- aqueous-phase C₄H₆NO₄⁻, singlet, protonated at amine N; ligand, in any protonation state: iminodiacetate: B3LYP-D4/C-PCM with no outer waters bond length r(N-H) at the H bearing the most positive charge 1.031 Å, vibrational ZPE 293.5 kJ/mol
- C₃H₅N₂⁺ in water, singlet, protonated at ring N ×2; ligand, in any protonation state: imidazole: B3LYP-D4/C-PCM with no outer waters bond length r(N-H) at the H bearing the most positive charge 1.021 Å, vibrational ZPE 222.3 kJ/mol
- [Co(NH₃)₆]²⁺ in aqueous solution, octahedral quartet, three unpaired electrons: B3LYP-D4/C-PCM with no outer waters bond length r(N-H) at the H bearing the most positive charge 1.023 Å, vibrational ZPE 593.6 kJ/mol, harmonic νs(Co–L) 336 cm-1, number of atoms coordinated to Co 6
- aqueous [Cu(C₃H₄N₂)(OH)] complex, linear, singlet, ligand bound by 1 ring N, protonated at ring N; ligand, in any protonation state: imidazole: B3LYP-D4/C-PCM with no outer waters bond length r(N-H) at the H bearing the most positive charge 1.019 Å, vibrational ZPE 224.3 kJ/mol, number of atoms coordinated to Cu 2
- aqueous-phase C₆H₈N₃O₂⁻, singlet, protonated at ring N; ligand, in any protonation state: L-histidinate: B3LYP-D4/C-PCM with no outer waters bond length r(N-H) at the H bearing the most positive charge 1.027 Å, vibrational ZPE 387.1 kJ/mol
- aqueous C4H15N3²⁺, singlet, protonated at amine N ×2; ligand, in any protonation state: diethylenetriamine: B3LYP-D4/C-PCM with no outer waters bond length r(N-H) at the H bearing the most positive charge 1.029 Å, vibrational ZPE 563.4 kJ/mol
- aqueous [Au(C₃H₄N₂)(OH)] complex, linear, singlet, ligand bound by 1 ring N, protonated at ring N; ligand, in any protonation state: imidazole: B3LYP-D4/C-PCM with no outer waters bond length r(N-H) at the H bearing the most positive charge 1.019 Å, vibrational ZPE 225.2 kJ/mol, number of atoms coordinated to Au 2
- [Fe(NH₃)₆]³⁺ in aqueous solution, octahedral, spin multiplicity 2: B3LYP-D4/C-PCM with no outer waters bond length r(N-H) at the H bearing the most positive charge 1.026 Å, vibrational ZPE 627.6 kJ/mol, harmonic νs(Fe–L) 467 cm-1, number of atoms coordinated to Fe 6
- aqueous C3H4N2, singlet, protonated at ring N; ligand, in any protonation state: pyrazole: B3LYP-D4/C-PCM with no outer waters bond length r(N-H) at the H bearing the most positive charge 1.018 Å, vibrational ZPE 186.8 kJ/mol
- [Pb(NH₃)₆]²⁺ in aqueous solution, distorted pentagonal pyramidal, singlet: B3LYP-D4/C-PCM with no outer waters bond length r(N-H) at the H bearing the most positive charge 1.023 Å, vibrational ZPE 578.5 kJ/mol, number of atoms coordinated to Pb 6
- C₂H₅N₄⁺ in water, singlet, protonated at ring N ×2; ligand, in any protonation state: 3-amino-1,2,4-triazole: B3LYP-D4/C-PCM with no outer waters bond length r(N-H) at the H bearing the most positive charge 1.021 Å, vibrational ZPE 232.9 kJ/mol
- aqueous [Cu(C₂H₃N₃)(OH)] complex, linear, singlet, ligand bound by 1 ring N, protonated at ring N; ligand, in any protonation state: 1,2,4-triazole: B3LYP-D4/C-PCM with no outer waters bond length r(N-H) at the H bearing the most positive charge 1.021 Å, vibrational ZPE 194.3 kJ/mol, number of atoms coordinated to Cu 2